Calculations on a Hf atom (in C12H14Hf; bonded to 10 C, and to 2 O of the surface) of the adsorbed product of the step O-H* + O-Hf(MeCp)2(OMe)* → (O)2Hf(MeCp)2* + MeOH (earlier: Hf(MeCp)2Me(OMe) binds at O-H and loses Me as CH4) on hydroxylated (-111) face of monoclinic-phase HfO2 bearing 2.3 terminal and 2.3 bridging OH groups per square nanometer (adsorption density 0.76 nm⁻²) with HSE06 ΔSCF on r2SCAN+rVV10 geometries (remark: its lab check passed, but had no case like this; the product may have lower forms; less sure for a transition metal in a compound) yield a Hf 4f7/2 core-level shift with respect to the substrate line of -0.10 eV.